Simulation summary

initially bare Au(100), after adsorbing 8.9 Cl per nm², 1.34 nm² cell
functional: r2SCAN+rVV10
remark: a rebuilt layer, which a real surface needn't reach; from a provisional projection
pre-modification mean ICOHP of intact back bonds to Au for lifted surface Au coordinated by 4 added Cl: -0.83 eV
average ICOHP per intact back bond to Au on the modified surface (raised surface Au coordinated by 4 added Cl): -0.07 eV